Calculated properties

Task: estimate the r2SCAN meta-GGA result for cubic V3Re (space group Fm-3m, No. 225).
Answer: rms group velocity of electrons at the Fermi energy 5.14 10⁵ m/s, plasma frequency for light polarized along a 7.11 eV, plasma frequency ω_p along b 7.11 eV and c-axis plasma frequency 7.11 eV

Q: What does HSE06 hybrid DFT give for tetragonal CaZnSi2As4 (space group I-4, No. 82)?
A: The average volume per atom is 24 A^3/atom.

Task: estimate the the Boltzmann equation for a metal (r2SCAN, scaled by Ziman's formula, with PBEsol's spin-orbit correction) result for tetragonal Nb2WSi2 (space group P4/mbm, No. 127) (spin-orbit: if heavy).
Answer: ρ_ph(77 K) from Ziman's formula (r2SCAN, with any SOC correction) 5.85 uOhm cm

Q: What does r2SCAN meta-GGA give for cubic Ho4Ir7Ge6 (space group Im-3m, No. 229) (remark: 4f levels left out)?
A: The calculated electronic band gap is 0.0 eV.

Q: What does HSE06 hybrid DFT give for LiInGe2O6 (space group C2/c)?
A: The calculated electronic band gap is 4.4 eV.

Q: What does Boltzmann equation in r2SCAN+U give for triclinic Bi2Cu5B4O14 (space group P-1, No. 2) (remark: without scattering by spins)?
A: The r2SCAN+U anisotropy ratio (max/min) of the lattice thermal conductivity at 300 K is 1.92, the lattice thermal conductivity along the least conductive direction at 300 K (r2SCAN+U) is 1.27 W/(m·K) and the directionally averaged κ_L at 300 K (BTE, r2SCAN+U) is 1.82 W/(m·K).

Q: What does r2SCAN meta-GGA give for cubic CaMgAl4 (space group F-43m, No. 216)?
A: The phonon-limited resistivity at 300 K along the most conductive direction (r2SCAN) is 11.70 uOhm cm, the r2SCAN electrical resistivity anisotropy ratio (max/min) is 1.00, the ρ_ph(77 K) from Ziman's formula with r2SCAN is 1.49 uOhm cm, the phonon-limited temperature coefficient of resistivity α (r2SCAN, 300 K) is 0.378 % per K, the Drude momentum relaxation time at T = 300 K calculated with r²SCAN is 8.9 fs and the r2SCAN plasma frequency is 6.85 eV.

Measurements on CaZn2 (Imma) find a formation enthalpy of -22.5 kcal/mol, or -0.325 eV/atom (298 K).
Q: What does r2SCAN meta-GGA give for orthorhombic CaZn2 (space group Imma, No. 74)?
A: The formation energy per atom is -0.3 eV per atom.

Task: estimate the r2SCAN+rVV10 result for GdI2Br (space group C2/m).
Answer: mean free path above which phonons carry half of the heat at 300 K (Boltzmann transport, r²SCAN) 10.2 nm and relative weight of four-phonon processes in the scattering of heat-conducting phonons at 300 K (r2SCAN Boltzmann transport) 18.9 %

Q: What does HSE06 hybrid DFT give for monoclinic BaZn2(AsO4)2 (space group P21/c, No. 14)?
A: The calculated minimum direct band gap is 5.20 eV and the calculated band gap with SOC is 5.20 eV.

Q: What does an optimally tuned hybrid (PBE-based) give for hexagonal Nd3AgSiS7 (space group P63, No. 173) (remark: 4f levels left out)?
A: The calculated smallest vertical gap minus fundamental gap at the optimally tuned hybrid level is 0.18 eV, the tuned short-range Fock exchange fraction α is 29.6 % and the Wannier spread Ω of the orbital used for tuning is 2.50 Å².

Task: estimate the r2SCAN meta-GGA result for hexagonal InTaS2 (space group P-6m2, No. 187).
Answer: current spin polarization P (majority minus minority) 0.00 %, smallest unscreened plasma frequency for any polarisation direction 2.86 eV, ħω_p (largest principal component) 4.04 eV, product of bulk resistivity and electron mean free path 21.9 10⁻¹⁶ Ω m², ρ × λ (best axis) 18.1 10⁻¹⁶ Ω m² and ρλ along the worst axis 38.0 10⁻¹⁶ Ω m²

Q: What does r2SCAN+DMFT at 600 K with a fixed double counting give for cubic CoOs3 (space group Pm-3m, No. 221)?
A: The relative resistivity variation (assumed scattering rate 1/τ → 0.1/τ) is 89 %.

Q: What does r2SCAN+rVV10 give for BeGeSb2 (space group I-42d)?
A: The calculated density is 5.37 g/cm3, the signed distance to the hull of all other phases (positive above) is 16 meV atom⁻¹ and the E_coh is 3.36 eV per atom.

Q: What does r2SCAN+rVV10 give for CaAuGa (space group Pnma)?
A: The calculated density is 8.13 g/cm3, the signed distance to the hull of all other phases (positive above) is -24 meV atom⁻¹, the E_coh is 3.78 eV per atom and the density of states at the Fermi energy is 0.40 per eV per atom.

Q: What does HSE06 hybrid DFT give for orthorhombic ordered Mg0.5Zn0.5S (space group Pna21, No. 33)?
A: The net spin moment is 0.0 Bohr magnetons per atom.

Task: estimate the r2SCAN+U result for γ-CuMoO4 (space group P-1) (remark: without LO-TO splitting).
Answer: highest optical phonon frequency at Γ 981 1/cm

Task: estimate the r2SCAN meta-GGA result for zinc-blende indium phosphide (space group F-43m, No. 216).
Answer: average sound velocity v_m 2.99 km/s, maximum sound velocity over all directions 5.25 km/s, minimum sound velocity over all directions 2.18 km/s, polycrystalline acoustic impedance 23.2 MRayl and κ_min (Cahill, 300 K) 0.61 W/(m·K)

Q: What does r2SCAN+rVV10 give for Ni5Cu2Sb (space group I4/mmm)?
A: The calculated density is 9.73 g/cm3, the signed distance to the hull of all other phases (positive above) is 35 meV atom⁻¹, the E_coh is 4.48 eV per atom and the density of states at the Fermi energy is 0.63 per eV per atom.

Task: estimate the DFT (PBEsol) result for monoclinic ordered SiTe0.5Se0.5(012) (space group Pm, No. 6).
Answer: surface energy γ 0.2 J m⁻²

Task: estimate the r2SCAN+rVV10 result for rhombohedral Sc2GeTe(10-14) (space group R-3m, No. 166).
Answer: work function φ 4.3 eV

Q: What does r2SCAN meta-GGA give for Zr4AuIn3 (space group P4/mmm)?
A: The calculated density is 8.83 g/cm3, the signed distance to the hull of all other phases (positive above) is 9 meV atom⁻¹, the E_coh is 4.64 eV per atom and the density of states at the Fermi energy is 0.57 per eV per atom.

Task: estimate the Boltzmann equation in r2SCAN result for rhombohedral AuScS2 (space group R-3m, No. 166).
Answer: wave-like tunneling fraction of the lattice thermal conductivity at 300 K from the Boltzmann transport equation with r2SCAN 1.34 %, lattice thermal conductivity anisotropy ratio κ_max/κ_min at 300 K (BTE, r2SCAN) 1.39, lowest directional κ_L at 300 K (r2SCAN, phonon BTE) 6.87 W/(m·K), mean phonon Γ/ω at 300 K (r2SCAN BTE) 1.79 % and r2SCAN BTE lattice thermal conductivity at 300 K, averaged over x, y and z 7.77 W/(m·K)

Task: estimate the r2SCAN meta-GGA result for the (111) surface of LaN2 (space group C2/c).
Answer: surface energy γ 0.8 J m⁻²